orthorhombic BaSrHfNbO6 [Pmmm, #47] | r2SCAN meta-GGA | density of states within about 0.2 eV of the Fermi level 0.281 states/eV per atom
orthorhombic ZrPtSi2 [Pmn2_1, #31], +3% biaxial strain in the (001) plane, other dimensions held | DFT (PBEsol) | density of states within about 0.2 eV of the Fermi level 0.292 states/eV per atom | energy relative to the unstrained cell 32.47 meV/atom | mean in-plane stress, positive in tension 10.40 GPa
ZrTi3Si4 [Pm] | r2SCAN meta-GGA | density of states within about 0.2 eV of the Fermi level 0.277 states/eV per atom
monoclinic NiAgCu2 [P2, #3], +4.5% biaxial strain in the (001) plane | DFT (PBEsol) | density of states within about 0.2 eV of the Fermi level 0.546 states/eV per atom | energy relative to the unstrained cell 39.95 meV/atom | mean in-plane stress, positive in tension 10.13 GPa
tetragonal ordered Ba0.5Sr0.5Bi3 [P4/mmm, #123], -3% uniaxial strain along [100] | WC | density of states within about 0.2 eV of the Fermi level 0.541 states/eV per atom
VTe2, isolated sheet | PW91 (remark: doubtful) | density of states within about 0.2 eV of the Fermi level 0.551 states/eV per atom | largest spin moment on one atom 1.101 μB
orthorhombic LiInPb2O6 [Pmm2, #25], on the lattice of LiInSn2O6 | DFT (PBEsol) (remark: doubtful) | density of states within about 0.2 eV of the Fermi level 0.020 states/eV per atom
rhombohedral Sb, +2% biaxial strain in the (0001) plane, other dimensions held | PBE+D3(BJ) (remark: doubtful) | density of states within about 0.2 eV of the Fermi level 0.062 states/eV per atom
trigonal PdPtTe2 [P-3m1, #164], -1.2% uniaxial strain along [1-100] | revPBE | density of states within about 0.2 eV of the Fermi level 0.501 states/eV per atom
tetragonal TaRu, -1% biaxial strain in the (001) plane | DFT (PBE) | density of states within about 0.2 eV of the Fermi level 1.005 states/eV per atom | mean Fermi velocity 5.008 10⁵ m/s | energy relative to the unstrained cell 3.073 meV/atom | mean in-plane stress, positive in tension -2.995 GPa
rhombohedral Zn5Pb [R32, #155] | DFT (PBE) | density of states within about 0.2 eV of the Fermi level 0.267 states/eV per atom
tetragonal La2FeAlO6 [P4/mmm, #123] | DFT (PBEsol) | density of states within about 0.2 eV of the Fermi level 0.252 states/eV per atom | spin polarisation near the Fermi level -57.75 % | largest spin moment on one atom 2.067 μB
Fe2Mn [I4/mmm], -4.5% uniaxial strain along [110], other dimensions held | LAK (remark: doubtful: it relaxed to a cell whose proportions differ from the given one's by over 8%) | density of states within about 0.2 eV of the Fermi level 0.730 states/eV per atom | mean Fermi velocity 4.221 10⁵ m/s | spin polarisation near the Fermi level -64.26 % | largest spin moment on one atom 3.667 μB | energy relative to the unstrained cell 14.57 meV/atom | uniaxial stress, positive in tension -7.177 GPa
orthorhombic TaNb2CN2 [Immm, #71], +3% biaxial strain in the (001) plane | revPBE | density of states within about 0.2 eV of the Fermi level 0.467 states/eV per atom
rhombohedral Sn6BiAs3 [R-3m, #166] | DFT (PBEsol) (remark: doubtful: the k-mesh, or the interpolation on it, may be too coarse) | density of states within about 0.2 eV of the Fermi level 0.278 states/eV per atom
orthorhombic Ag6GaBi [Pmm2, #25], -2.25% biaxial strain in the (001) plane, other dimensions held | DFT (PBE) | density of states within about 0.2 eV of the Fermi level 0.297 states/eV per atom | mean in-plane stress, positive in tension -3.963 GPa
hexagonal Cd2AsI [P-6m2, #187] | r2SCAN meta-GGA | density of states within about 0.2 eV of the Fermi level 0.182 states/eV per atom | mean Fermi velocity 4.657 10⁵ m/s
cubic CuZn [Pm-3m, #221], on the lattice of AuZn | DFT-LDA | density of states within about 0.2 eV of the Fermi level 0.279 states/eV per atom | mean Fermi velocity 13.23 10⁵ m/s
orthorhombic PdAuIn4Sb4 [C222, #21] | DFT (PBEsol) | density of states within about 0.2 eV of the Fermi level 0.455 states/eV per atom
orthorhombic RhIrO4 [Cmmm, #65], +2% biaxial strain in the (100) plane | PW91 | density of states within about 0.2 eV of the Fermi level 0.553 states/eV per atom | energy relative to the unstrained cell 15.52 meV/atom | mean in-plane stress, positive in tension 10.98 GPa
monoclinic Cu4O2SeS [P2, #3], -1.5% biaxial strain in the (001) plane | PBE+D3(BJ)+U | density of states within about 0.2 eV of the Fermi level 0.396 states/eV per atom
trigonal TaC [P3m1, #156] | TPSS | density of states within about 0.2 eV of the Fermi level 0.445 states/eV per atom
monoclinic ordered NiGe0.5Si0.5 [P2_1/m, #11] | DFT-LDA | density of states within about 0.2 eV of the Fermi level 0.266 states/eV per atom
orthorhombic TiVGe2Si2 [F222, #22] | DFT (PBEsol) | density of states within about 0.2 eV of the Fermi level 0.352 states/eV per atom